Task: estimate the HSE06 on r2SCAN geometries result for Mg on Si's site at the Si core of the basal 90° Shockley partial in SiC [P63mc] (4H polytype, Burgers vector 1/3⟨1-100⟩, line along ⟨11-20⟩, glide plane (0001), core structure: glide set, with the single-period reconstruction, one defect per 12.3 Å of line) (remark: not checked against measurements).
Answer: charge transition level ε(0/-1) in the bulk, relative to the VBM 0.68 eV and charge transition level ε(-1/-2) in the bulk, relative to the VBM 1.15 eV